HISS run on interstitial oxygen near the interface between amorphous HfO2 and the underlying amorphous InGa3Zn2O8, 0.1 Å from interface 2 inside amorphous HfO2, coordinated by 1 Hf + 2 O in the +2 charge state and by 2 Hf + 1 In in the -2 state (remark: one site in one model; shallow levels aren't counted) finished: stable charge state at the VBM of amorphous InGa3Zn2O8 = 2 e, equilibrium defect charge in the n-type limit, EF = EC of amorphous InGa3Zn2O8 = -2 e